DFT results

compound, case, theory, remark, change from the bulk in the spacing between cation layers 1 and 2 (counted from the polarization's positive face) [%], change from the bulk in the spacing between cation layers 2 and 3 (counted from the polarization's positive face) [%], change from the bulk in the spacing between cation layers 3 and 4 (counted from the polarization's positive face) [%], change from the bulk in the spacing between cation layers 4 and 5 (counted from the polarization's positive face) [%], change from the bulk in the spacing between cation layers 5 and 6 (counted from the polarization's positive face) [%], change from the bulk in the spacing between cation layers 6 and 7 (counted from the polarization's positive face) [%]
Pca2_1 ZrO₂ (011) slab in vacuum (12 cation layers), "c as polar axis, F⁻ bound to the positive polar surface and F on O sites of the negative one, areal density 1 per 38 Å² each", r2SCAN+rVV10, not checked against measurements, -21.9, 10.7, -2.9, 1.7, -1.0, 0.4
Pca2_1 HfO₂ (011) slab in vacuum (8 cation layers), "1×2 slab, polar c axis, 1 added F⁻ at the positive face and as many F on O sites at the negative face per 74 Å² cell", r2SCAN+rVV10, not checked against measurements, -26.9, 19.0, -7.6, 5.2, -1.5, 9.1